First-principles data

PBE+D3(BJ) gives Zn3Ga2GeO8 (space group Cm) (remark: doubtful: it includes the strain energy of another functional's geometry) an E_form of -1.58 eV per atom.
MACE-MPA-0 (machine-learned potential) predicts that rhombohedral KAgCu6O4 (space group R-3m, No. 166) (remark: doubtful: it relaxed to a cell whose proportions differ from the given one's by over 8%) has an E_form of -0.54 eV per atom.
PW91 gives tetragonal In7As6Sb (space group I-4m2, No. 119) (remark: doubtful: it includes the strain energy of another functional's geometry) an E_form of -0.21 eV per atom.
Experiment gives PdSi (Pnma) a formation enthalpy of -57.7 kJ/mol (298 K). DFT (PBE) predicts that MnP-type PdSi (space group Pnma) (remark: doubtful: it includes the strain energy of another functional's geometry) has an E_form of -0.52 eV per atom.
MACE-MPA-0 (machine-learned potential) predicts that Ti5NiBPbSi (space group Pm) has an E_form of -0.43 eV per atom.
DFT (PBEsol) predicts that trigonal Pt2Ga3 (space group P-3m1, No. 164) has an E_form of -0.63 eV per atom.
PBE+D3(BJ) gives a two-dimensional crystal of monoclinic Sb4SSe2Te3 (space group Cm, No. 8) (1 layer) an E_form of -0.11 eV per atom.
PET-MAD-S 1.6 (machine-learned potential) gives orthorhombic K2AuSb (space group Cmcm, No. 63) an E_form of -0.63 eV per atom.